Simulation summary

We ran HSE06 with spin-orbit coupling on cubic Mg₃CdSe₄ (P4̄3m, No. 215) and found that its ΔE_g (smallest vertical gap minus band gap, HSE06 with SOC) is 0.00 eV and its SOC-induced band gap narrowing (HSE06) is 0.13 eV.

We ran HSE06 with spin-orbit coupling on cubic Cs₂CuInCl₆ (Fm3̄m, No. 225) and found that its ΔE_g (smallest vertical gap minus band gap, HSE06 with SOC) is 0.00 eV and its SOC-induced band gap narrowing (HSE06) is 0.01 eV.

When rhombohedral CsBiTe₂ (R3̄m, No. 166) is calculated with HSE06 with spin-orbit coupling, the ΔE_g (smallest vertical gap minus band gap, HSE06 with SOC) is 0.14 eV and the SOC-induced band gap narrowing (HSE06) is 0.81 eV.

We ran HSE06 with spin-orbit coupling on tetragonal GaAlPoTe₄ (I4̄, No. 82) and found that its ΔE_g (smallest vertical gap minus band gap, HSE06 with SOC) is 0.27 eV and its SOC-induced band gap narrowing (HSE06) is 0.53 eV.

When rhombohedral Pb₂ZrSnO₆ (R3m, No. 160) is calculated with HSE06 with spin-orbit coupling, the ΔE_g (smallest vertical gap minus band gap, HSE06 with SOC) is 0.00 eV and the SOC-induced band gap narrowing (HSE06) is 0.26 eV.

We ran HSE06 with spin-orbit coupling on monoclinic PtS₂ (C2/m, No. 12) and found that its ΔE_g (smallest vertical gap minus band gap, HSE06 with SOC) is 0.75 eV and its SOC-induced band gap narrowing (HSE06) is 0.03 eV.

When paraelectric SbSI is calculated with HSE06 with spin-orbit coupling, the ΔE_g (smallest vertical gap minus band gap, HSE06 with SOC) is 0.13 eV and the SOC-induced band gap narrowing (HSE06) is 0.23 eV.

We ran HSE06 with spin-orbit coupling on orthorhombic LiAuS (Cmcm, No. 63) and found that its ΔE_g (smallest vertical gap minus band gap, HSE06 with SOC) is 0.26 eV and its SOC-induced band gap narrowing (HSE06) is 0.10 eV.

We ran HSE06 with spin-orbit coupling on CuGaSiSe4 (I-4) and found that its ΔE_g (smallest vertical gap minus band gap, HSE06 with SOC) is 0.00 eV and its SOC-induced band gap narrowing (HSE06) is 0.09 eV.

We ran HSE06 with spin-orbit coupling on tetragonal Mg₂ZnN₂ (I4/mmm, No. 139) and found that its ΔE_g (smallest vertical gap minus band gap, HSE06 with SOC) is 0.11 eV and its SOC-induced band gap narrowing (HSE06) is 0.01 eV.

We ran HSE06 with spin-orbit coupling on vacancy-ordered double perovskite K₂PtBr₆ and found that its ΔE_g (smallest vertical gap minus band gap, HSE06 with SOC) is 0.10 eV and its SOC-induced band gap narrowing (HSE06) is 0.04 eV.

When Li5CuSe3 (Imm2) is calculated with HSE06 with spin-orbit coupling, the ΔE_g (smallest vertical gap minus band gap, HSE06 with SOC) is 0.02 eV and the SOC-induced band gap narrowing (HSE06) is 0.06 eV.

When monoclinic Li₄Ba₃Ti₂N₆ (C2/m, No. 12) is calculated with HSE06 with spin-orbit coupling, the ΔE_g (smallest vertical gap minus band gap, HSE06 with SOC) is 0.00 eV and the SOC-induced band gap narrowing (HSE06) is 0.00 eV.

We ran HSE06 with spin-orbit coupling on alpha-ZnAl₂S₄ and found that its ΔE_g (smallest vertical gap minus band gap, HSE06 with SOC) is 0.00 eV and its SOC-induced band gap narrowing (HSE06) is 0.02 eV.

When cubic Y₃Au₃Sb₄ (I4̄3d, No. 220) is calculated with HSE06 with spin-orbit coupling, the ΔE_g (smallest vertical gap minus band gap, HSE06 with SOC) is 0.12 eV and the SOC-induced band gap narrowing (HSE06) is 0.11 eV.

When cubic Li₂AgSb (F4̄3m, No. 216) is calculated with HSE06 with spin-orbit coupling, the ΔE_g (smallest vertical gap minus band gap, HSE06 with SOC) is 0.07 eV and the SOC-induced band gap narrowing (HSE06) is 0.19 eV.

When Ruddlesden-Popper Ba₂PbO₄ (I4/mmm, No. 139) is calculated with HSE06 with spin-orbit coupling, the ΔE_g (smallest vertical gap minus band gap, HSE06 with SOC) is 0.73 eV and the SOC-induced band gap narrowing (HSE06) is 0.02 eV.

We ran HSE06 with spin-orbit coupling on AcNbO4 (I41/a) and found that its ΔE_g (smallest vertical gap minus band gap, HSE06 with SOC) is 0.06 eV and its SOC-induced band gap narrowing (HSE06) is 0.04 eV.

When rhombohedral CdSnS₂ (R3̄m, No. 166) is calculated with HSE06 with spin-orbit coupling, the ΔE_g (smallest vertical gap minus band gap, HSE06 with SOC) is 0.37 eV and the SOC-induced band gap narrowing (HSE06) is 0.02 eV.

When Tl3NbTe4 (I-43m) is calculated with HSE06 with spin-orbit coupling, the ΔE_g (smallest vertical gap minus band gap, HSE06 with SOC) is 0.13 eV and the SOC-induced band gap narrowing (HSE06) is 0.28 eV.

We ran HSE06 with spin-orbit coupling on trigonal Ba₂RhIrN₂ (P3̄m1, No. 164) and found that its ΔE_g (smallest vertical gap minus band gap, HSE06 with SOC) is 0.00 eV and its SOC-induced band gap narrowing (HSE06) is 0.13 eV.

We ran HSE06 with spin-orbit coupling on trigonal CdInAsS (P3m1, No. 156) and found that its ΔE_g (smallest vertical gap minus band gap, HSE06 with SOC) is 0.00 eV and its SOC-induced band gap narrowing (HSE06) is 0.12 eV.

When Tl2MgSc4S8 (P2/m) is calculated with HSE06 with spin-orbit coupling, the ΔE_g (smallest vertical gap minus band gap, HSE06 with SOC) is 0.08 eV and the SOC-induced band gap narrowing (HSE06) is 0.13 eV.

We ran HSE06 with spin-orbit coupling on tetragonal CsCaBi (P4/nmm, No. 129) and found that its ΔE_g (smallest vertical gap minus band gap, HSE06 with SOC) is 0.11 eV and its SOC-induced band gap narrowing (HSE06) is 0.41 eV.